Calculated properties

| Formula | System | Method | Remark | D(0 K) [eV] |
|---|---|---|---|---|
| the gas-phase dissociation Co(allyl)(CO)3⁺ → Co(allyl)(CO)2⁺ + CO | - | ωB97M-V//ωB97X-D3(BJ) | not checked against measurements; far from the other functionals; the double hybrid and the other functionals disagree | 0.69 |
| the gas-phase dissociation ZnCl(dmp)⁻ → Zn(dmp)⁻ (rearranged) + Cl | dmp: 3-dimethylaminopropyl | ωB97M-V//ωB97X-D3(BJ) | not checked against measurements; the ion is at best metastable; a dipole-bound anion wouldn't show in this basis | 4.17 |
| gas-phase dissociation ZrCpMe⁻ → ZrMe + Cp⁻ | - | ωB97M-V//ωB97X-D3(BJ) | not checked against measurements; a ground state's spin is unsure | 3.09 |
| formation of the H⁺ fragment ion from gaseous SnH2(OH)⁺ by neutral loss of SnH(OH) | - | ωB97M-V//ωB97X-D3(BJ) | not checked against measurements | 7.51 |
| the gas-phase dissociation Zn(OH)(acac)⁻ → Zn(acac)⁻ + OH | acac: acetylacetonato | ωB97M-V//ωB97X-D3(BJ) | not checked against measurements | 3.15 |
| F atom loss from gas-phase CF3CHO⁻ to give CF2CHO⁻ | parent molecule: trifluoroacetaldehyde | ωB97M-V//ωB97X-D3(BJ) | not checked against measurements | 3.64 |
| the gas-phase dissociation SbCl2(NMe2)⁻ → SbCl2⁻ + NMe2 | - | ωB97M-V//ωB97X-D3(BJ) | not checked against measurements; a ground state's spin is unsure | 1.95 |
| gas-phase dissociation RuCp(allyl)⁻ → RuCp⁻ + allyl | - | ωB97M-V//ωB97X-D3(BJ) | not checked against measurements; a ground state's spin is unsure | 3.95 |
| gas-phase dissociation ZrCpF2⁺ → ZrCpF + F⁺ | - | ωB97M-V//ωB97X-D3(BJ) | not checked against measurements | 17.42 |
| HfF4(C2H4)⁻(g) → HfF4⁻(g) + C2H4(g) | - | ωB97M-V//ωB97X-D3(BJ) | not checked against measurements | 1.16 |
| gas-phase dissociation ZnEt(SMe)⁻ → ZnEt⁻ + SMe | - | ωB97M-V//ωB97X-D3(BJ) | not checked against measurements | 2.56 |
| loss of CO from gas-phase RuF(CO)4⁺ to form RuF(CO)3⁺ | - | ωB97M-V//ωB97X-D3(BJ) | not checked against measurements | 1.44 |
| gas-phase dissociation ZnMe2(NH3)⁺ → ZnMe(NH3) + CH3⁺ | - | ωB97M-V//ωB97X-D3(BJ) | not checked against measurements | 5.20 |
| gas-phase dissociation Zr(iPr)Cl3⁻ → ZrCl3 + iPr⁻ | - | ωB97M-V//ωB97X-D3(BJ) | not checked against measurements | 4.18 |
| the gas-phase dissociation AlCl(NH3)⁺ → Al(NH3)⁺ + Cl | - | ωB97M-V//ωB97X-D3(BJ) | not checked against measurements | 2.63 |
| gas-phase bond cleavage in CrF5⁻ yielding CrF4 + F⁻ | - | ωB97M-V//ωB97X-D3(BJ) | not checked against measurements | 3.41 |